Calculated properties

Fe$_3$Co$_2$Ni$_7$ in C2
functional: BEEF-vdW
magnetic moment per atom: 1.30 μ_B/atom

Ba3Fe2ZnO9 in P-3m1
functional: DFT-r2SCAN
magnetic moment per atom: 0.42 μ_B/atom

Sr2CuGe2O7 in P-421m, (100) surface, 8.3 Å film
functional: SOGGA
magnetic moment per atom: 0.08 μ_B/atom

La$_3$CrO in Pm$\bar{3}$m
functional: DFT (LDA)
magnetic moment per atom: 0.72 μ_B/atom

Fe$_3$Al$_5$ in P4/mmm, (110) facet, thickness t = 6.2 Å
functional: DFT-r2SCAN
remark: doubtful
magnetic moment per atom: 0.59 μ_B/atom

MgTbNi in Cmcm, (001) facet, thickness t = 5.9 Å
functional: DFT-PBEsol
magnetic moment per atom: 2.03 μ_B/atom

WCoNi2 in I4/mmm, (100) surface, 5.2 Å film
functional: DFT-HSE06
magnetic moment per atom: 0.40 μ_B/atom

MgNi5, (010) film, about 11 Å thick
functional: PBEsol+SOC
magnetic moment per atom: 0.39 μ_B/atom

ScFe6Ge4 in R-3m
functional: DFT-PBEsol
remark: not the ground state
magnetic moment per atom: 0.90 μ_B/atom

Fe2Pd6Ag, (001) film, about 8 Å thick (on the ordered crystal's own axes)
functional: MS0
magnetic moment per atom: 0.99 μ_B/atom

BaCoAuP in P4/nmm
functional: BEEF-vdW
magnetic moment per atom: 0.11 μ_B/atom

Fe$_2$Ni$_5$ in R$\bar{3}$m, (11$\bar{2}$0) facet, thickness t = 4.9 Å
functional: DFT-PBEsol
magnetic moment per atom: 1.28 μ_B/atom